Simulation summary

CaGaZn (Pnma) was studied in r2SCAN, where its modulus of rigidity equals 40.1 GPa, its Young's modulus E equals 96.9 GPa, its Poisson ratio (ν) equals 0.21, its mass density equals 4.69 g cm⁻³, its bulk modulus under hydrostatic loading equals 54.8 GPa and its universal anisotropy equals 0.28.